{"formula": "ScOs4Al8", "sg": "I4/mmm", "xc": "r2SCAN meta-GGA", "remark": "the magnetic order is undecided", "largest site-resolved magnetic moment [μ_B]": 0.36, "saturation magnetic polarisation Js [T]": 0.04, "magnitude of the spin polarization at the Fermi level [%]": 33, "lowest energy among non-FM spin configurations, referenced to FM [meV per magnetic atom]": 0.0}
{"formula": "Co2ZrGe", "sg": "Fm-3m", "xc": "r2SCAN meta-GGA", "largest site-resolved magnetic moment [μ_B]": 1.21, "saturation magnetic polarisation Js [T]": 0.42, "magnitude of the spin polarization at the Fermi level [%]": 100, "lowest energy among non-FM spin configurations, referenced to FM [meV per magnetic atom]": 140}
{"formula": "ferric niobate (FeNbO4)", "sg": "C2/m", "xc": "r²SCAN+U", "largest site-resolved magnetic moment [μ_B]": 3.93, "saturation magnetic polarisation Js [T]": 0.00, "lowest energy among non-FM spin configurations, referenced to FM [meV per magnetic atom]": -86}
{"formula": "ZrCoSn", "sg": "P-62m", "xc": "r2SCAN meta-GGA", "largest site-resolved magnetic moment [μ_B]": 1.33, "saturation magnetic polarisation Js [T]": 0.00, "magnitude of the spin polarization at the Fermi level [%]": 0.0, "lowest energy among non-FM spin configurations, referenced to FM [meV per magnetic atom]": -90}
{"formula": "AcS", "sg": "P6_3/mmc", "xc": "r²SCAN+rVV10", "largest site-resolved magnetic moment [μ_B]": 0.12, "saturation magnetic polarisation Js [T]": 0.00, "magnitude of the spin polarization at the Fermi level [%]": 0.0, "lowest energy among non-FM spin configurations, referenced to FM [meV per magnetic atom]": -48}
{"formula": "LiBaCoGe", "sg": "P2_1/m", "xc": "DFT (PBE)", "largest site-resolved magnetic moment [μ_B]": 0.91, "saturation magnetic polarisation Js [T]": 0.00, "magnitude of the spin polarization at the Fermi level [%]": 0.0, "lowest energy among non-FM spin configurations, referenced to FM [meV per magnetic atom]": -7}
{"formula": "BaMo4As2", "sg": "Cmmm", "xc": "r2SCAN meta-GGA", "remark": "the magnetic order is undecided", "largest site-resolved magnetic moment [μ_B]": 0.14, "saturation magnetic polarisation Js [T]": 0.02, "magnitude of the spin polarization at the Fermi level [%]": 1, "lowest energy among non-FM spin configurations, referenced to FM [meV per magnetic atom]": 2}
{"formula": "BaFe4O7", "sg": "P312", "xc": "r²SCAN+U", "largest site-resolved magnetic moment [μ_B]": 3.99, "saturation magnetic polarisation Js [T]": 0.00, "lowest energy among non-FM spin configurations, referenced to FM [meV per magnetic atom]": -281}
{"formula": "L21 Ru2FeSi", "xc": "r2SCAN meta-GGA", "largest site-resolved magnetic moment [μ_B]": 3.21, "saturation magnetic polarisation Js [T]": 0.94, "magnitude of the spin polarization at the Fermi level [%]": 80, "lowest energy among non-FM spin configurations, referenced to FM [meV per magnetic atom]": 107, "experiment": "ordered moment 3.7 μB (Heusler, L21/B2, for Fe, 4.2 K)"}
{"formula": "U2O2TeS", "sg": "P4mm", "xc": "r2SCAN meta-GGA", "remark": "the magnetic order is undecided", "largest site-resolved magnetic moment [μ_B]": 1.87, "saturation magnetic polarisation Js [T]": 0.40, "magnitude of the spin polarization at the Fermi level [%]": 100, "lowest energy among non-FM spin configurations, referenced to FM [meV per magnetic atom]": 1}
{"formula": "ZrMoRu2As2", "sg": "Pmn2_1", "xc": "DFT (PBEsol)", "remark": "the magnetic order is undecided", "largest site-resolved magnetic moment [μ_B]": 0.34, "saturation magnetic polarisation Js [T]": 0.06, "magnitude of the spin polarization at the Fermi level [%]": 30, "lowest energy among non-FM spin configurations, referenced to FM [meV per magnetic atom]": 3}
{"formula": "GdIr2P", "sg": "P6_222", "xc": "r2SCAN meta-GGA", "remark": "the magnetic order is undecided", "largest site-resolved magnetic moment [μ_B]": 7.05, "saturation magnetic polarisation Js [T]": 1.14, "magnitude of the spin polarization at the Fermi level [%]": 15, "lowest energy among non-FM spin configurations, referenced to FM [meV per magnetic atom]": 2}
{"formula": "PaTe", "sg": "Pm-3m", "xc": "r²SCAN+rVV10", "remark": "the magnetic order is undecided", "largest site-resolved magnetic moment [μ_B]": 1.26, "saturation magnetic polarisation Js [T]": 0.34, "magnitude of the spin polarization at the Fermi level [%]": 8, "lowest energy among non-FM spin configurations, referenced to FM [meV per magnetic atom]": 2}
{"formula": "EuPdCd", "sg": "Pnma", "xc": "r2SCAN meta-GGA", "largest site-resolved magnetic moment [μ_B]": 6.81, "saturation magnetic polarisation Js [T]": 1.18, "magnitude of the spin polarization at the Fermi level [%]": 38, "lowest energy among non-FM spin configurations, referenced to FM [meV per magnetic atom]": 5}
{"formula": "Ba2BiMgO6", "sg": "Fm-3m", "xc": "r2SCAN meta-GGA", "largest site-resolved magnetic moment [μ_B]": 0.17, "saturation magnetic polarisation Js [T]": 0.08, "magnitude of the spin polarization at the Fermi level [%]": 100, "lowest energy among non-FM spin configurations, referenced to FM [meV per magnetic atom]": 8}
{"formula": "half-Heusler MnIrSn", "xc": "r2SCAN meta-GGA", "largest site-resolved magnetic moment [μ_B]": 3.90, "saturation magnetic polarisation Js [T]": 0.00, "magnitude of the spin polarization at the Fermi level [%]": 0.0, "lowest energy among non-FM spin configurations, referenced to FM [meV per magnetic atom]": -175}